Computed values

- near-interface carbon interstitial in SiO2/4H-SiC(1-100), host: amorphous SiO2, depth from interface 2: 1.0 Å, coordination at charge +2: 1 C + 3 Si, at charge -2: 1 C + 2 Si: HISS (remark: one site in one model; shallow levels aren't counted; includes a wider rearrangement of the stack; the defect moves or rebonds away from this site; its depth differs with its charge) favored charge state with the Fermi energy at the 4H-SiC VBM 2 e, stable charge state at the CBM of 4H-SiC 0.00 e
- near-interface carbon interstitial in Al2O3/4H-SiC(0001), C-face (000-1) 4H-SiC/a-Al2O3 interface 2, 4.0 Å on the Al2O3 side, bonded to 1 Al + 2 O in the +2 state and to 5 Al in the -4 state: HISS (remark: one site in one model; shallow levels aren't counted; includes a wider rearrangement of the stack; the defect moves or rebonds away from this site; its depth differs with its charge) favored charge state with the Fermi energy at the 4H-SiC VBM 2 e, stable charge state at the CBM of 4H-SiC -4 e